Computed values

Q: What does r2SCAN+rVV10 give for Fm-3m Pt (111) grown on C2/m Nb6C5 (11-1)?
A: The ideal work of separation (W_sep) is 4.38 J m⁻², the minimum interfacial distance is 2.11 Å and the contact potential V_c is 2.24 eV.

Q: What does r2SCAN+rVV10 give for R-3m Bi2Te3 (0001) grown on R-3m SmSI (0001)?
A: The ideal work of separation (W_sep) is 0.226 J m⁻², the minimum interfacial distance is 4.11 Å and the interface dipole is 0.213 eV.